Computed values

## SnSiGe2 in P3m1, under +2% of biaxial strain in the (0001) plane
PBE results
mean density of states in a window of roughly ±0.4 eV centred on E<sub>F</sub>: 0.109 states/eV per atom

## GaCCl in P-3m1, neutral Cl antisite on the C site, 24 atoms per supercell
LDA results
mean density of states in a window of roughly ±0.4 eV centred on E<sub>F</sub>: 0.107 states/eV per atom

## molybdenum(IV) telluride in P2<sub>1</sub>/m, neutral Mo vacancy (site 1 of 2), 24 atoms per supercell
PBE+D3(BJ) results
mean density of states in a window of roughly ±0.4 eV centred on E<sub>F</sub>: 0.470 states/eV per atom

## Ti<sub>2</sub>Hf<sub>3</sub>N<sub>5</sub> in Immm
PBEsol results
mean density of states in a window of roughly ±0.4 eV centred on E<sub>F</sub>: 0.406 states/eV per atom

## NbTi<sub>2</sub>N<sub>3</sub> in C2/m
PBE results
mean density of states in a window of roughly ±0.4 eV centred on E<sub>F</sub>: 0.447 states/eV per atom

## FeB-type LaSi in Pnma, In substituting for Si, 25% In
PBE results
mean density of states in a window of roughly ±0.4 eV centred on E<sub>F</sub>: 0.875 states/eV per atom

## copper thiochromite in I4<sub>1</sub>/amd, neutral Cr vacancy, 28 atoms per supercell
PBE results
mean density of states in a window of roughly ±0.4 eV centred on E<sub>F</sub>: 0.480 states/eV per atom
spin polarization near E<sub>F</sub>: 68.69 %
total spin magnetic moment of the cell: 14.51 Bohr magnetons
maximum atom-resolved spin moment: 2.451 Bohr magnetons

## C15 Al<sub>2</sub>Ca in Fd-3m, neutral Al antisite on the Ca site, 24 atoms per supercell
r2SCAN results
mean density of states in a window of roughly ±0.4 eV centred on E<sub>F</sub>: 0.465 states/eV per atom

## nickel monosilicide in Pmmn
RPBE results
mean density of states in a window of roughly ±0.4 eV centred on E<sub>F</sub>: 0.279 states/eV per atom

## TaTi3Si4 in Pmmm, neutral Ti-on-Si antisite (site 1 of 2), 32-atom cell
PBEsol results
mean density of states in a window of roughly ±0.4 eV centred on E<sub>F</sub>: 0.646 states/eV per atom

## PbSi<sub>2</sub>GeSn<sub>2</sub> in P3m1
r2SCAN+D3(BJ) results
mean density of states in a window of roughly ±0.4 eV centred on E<sub>F</sub>: 0.047 states/eV per atom

## CoRuTaTi in P4mm, Ni-for-Co substitution, x_Ni = 25%
BLYP results
mean density of states in a window of roughly ±0.4 eV centred on E<sub>F</sub>: 0.882 states/eV per atom
spin polarization near E<sub>F</sub>: 5.34 %
total spin magnetic moment of the cell: 3.393 Bohr magnetons
maximum atom-resolved spin moment: 0.983 Bohr magnetons